formula & symmetry & case & functional & result \\
\hline
monoclinic In2AgAsS2 & Cc & - & r2SCAN & formation energy -0.5 eV per atom \\
monoclinic ZnCa4O5 & C2/m & (31-2) surface & r2SCAN & surface energy 0.7 J/m² \\
triclinic ordered Hf0.75Zr0.25O2 & P1 & - & HSE06, on the structure from r2SCAN, of the electrons alone, at long wavelengths & birefringence in HSE06 0.049; refractive index in HSE06 2.118 \\
orthorhombic Zn3Te2Se & Imm2 & - & HSE06 & calculated band gap 2.1 eV \\